## sodium zinc phosphide NaZnP (P4/nmm)
HSE06+SOC results
undoped thermopower at 900 K with ∇T along c: -365 μV K⁻¹

## EuKPO₄ (Pnma)
r²SCAN+U results
magnetic ordering (Curie) temperature: 1.4 K
mean-field estimate of the ordering temperature: 2.1 K
TCW: 2.1 K
magnon band width: 0.26 meV
spin-wave stiffness: 0.53 meV Å²
exchange stiffness: 0.02 pJ/m

## orthorhombic FeMnP
r²SCAN+SOC results
magneto-crystalline anisotropy energy density K_MCA: 0.13 MJ/m³
magnetic anisotropy energy (MAE): 0.014 meV per magnetic atom
magnetocrystalline anisotropy field μ₀H_A: 0.25 T
magnetic hardness parameter √(K/(μ₀M_s²)): 0.31
theoretical maximum energy product: 217 kJ/m³

## KBOF₂ (P2₁/c), F_O center, Wyck. 4e, frac. coords 0.2 0.14 0.3, defect's lowest-energy growth limit
r²SCAN with HSE06 band edges results
defect formation enthalpy with the Fermi energy at midgap: 0.78 eV

## barium rhodium iridium antimonide Ba₂RhIr₃Sb₄ (P-4m2)
r2SCAN results
zz component of the Rh electric-field-gradient tensor in its principal axis system: -1.99 ×10²¹ V/m²

## NaAuGe (Imm2), 197Au Mössbauer spectrum
r2SCAN results
nuclear quadrupole splitting of Au: 2.57 mm/s
zz component of the Au electric-field-gradient tensor in its principal axis system: 24.2 ×10²¹ V/m²
asymmetry parameter of the electric field gradient at Au: 0.02

## RhSnIrO6 (P42nm), 193Ir Mössbauer spectrum
r2SCAN results
nuclear quadrupole splitting of Ir: -2.76 mm/s
zz component of the Ir electric-field-gradient tensor in its principal axis system: -16.0 ×10²¹ V/m²
asymmetry parameter of the electric field gradient at Ir: 0.87

## ε-InSe (P-6m2), holes
HSE06+SOC results
Seebeck coefficient α for a doping density of 1e+21/cm³ at 300 K: 24 μV K⁻¹

## LaMnGa6 (P4/mmm)
r²SCAN+SOC results
orbital moment per Mn atom (M ∥ c): 0.005 μB
La orbital moment for magnetization along the a axis: -0.006 μB
Mn orbital moment for magnetization along the a axis: 0.023 μB

## BiTeI (bismuth telluroiodide) (P2₁/m), Mn_Bi center
r²SCAN+rVV10 with HSE06 band edges results
trap level Et − Ev (+/0): 0.35 eV
trap depth Ec − Et (+/0): 1.38 eV

## niobium gallium carbide Nb₃GaC₂ (P6₃/mmc)
r2SCAN results
lowest-energy plasmon: 18.48 eV
hyperbolic bandwidth: 0.00 eV

## Mg-Ir-In compound MgIr₂In₄ (R-3m)
r2SCAN results
zz component of the Ir electric-field-gradient tensor in its principal axis system: 2.15 ×10²¹ V/m²
asymmetry parameter of the electric field gradient at Ir: 0.00